- rhombohedral Ca$_3$GeS$_4$ (space group R3m): r2SCAN+rVV10 density ρ 2.94 g/cm^3, energy above the convex hull of competing phases 22 meV/atom, atomisation energy per atom 4.80 eV atom⁻¹